Computed values

Q: What does MACE-MPA-0 (machine-learned potential) give for a (010) slab of PbSn₅Se₆ (lead tin selenide) [C2/m] (6.3 Å film)?
A: The surface energy per unit area is 0.43 J/m².

Task: estimate the r2SCAN+rVV10+SOC result for W substituting for Sn in L12 Pt3Sn [Pm-3m] (1 in 8).
Answer: near-Fermi-level density of states (DOS, window half-width ≈ 0.4 eV) 0.410 states/eV per atom

Task: estimate the DFT (PBEsol) result for La3GaSi [P21/m].
Answer: lowest ω_opt(Γ) (< 0 if imaginary) -28.54 cm⁻¹

Q: What does r2SCAN+rVV10 give for a (112̄0) slab of Mg1 Pb2 S2 Se1 [P3m1] (10.1 Å film) (remark: doubtful: it includes the strain energy of another functional's geometry)?
A: The surface energy per unit area is 0.61 J/m².